Within GGA-PBEsol, the (11-20) surface of In4GaAs2Sb3 (R3m) (6.7 Å film) is found to have a mean NN distance of 2.677 Å, a z_max − z_min of the slab's atomic positions of 5.232 Å and a shortest interatomic distance of 2.616 Å.